Computed values

r²SCAN gives Li₃Ba₃Sn₂As in No. 187 (without spin polarization) a volumetric mass density of 4.48 g/cm^3, a cohesive energy of the solid of 2.99 eV/atom and a Fermi-level density of states of 0.043 per eV per atom.
r²SCAN+U gives CdNi₂O₅ in No. 2 a volumetric mass density of 5.97 g/cm^3 and an E_hull (compound itself excluded from the hull) of 52 meV per atom.
r²SCAN predicts that tetragonal CsAuI₃ has a volumetric mass density of 5.51 g/cm^3, an E_hull (compound itself excluded from the hull) of -48 meV per atom and a cohesive energy of the solid of 2.42 eV/atom.
r²SCAN predicts that ZrRh in No. 63 has a volumetric mass density of 8.95 g/cm^3, an E_hull (compound itself excluded from the hull) of 21 meV per atom, a cohesive energy of the solid of 6.42 eV/atom and a Fermi-level density of states of 0.70 per eV per atom.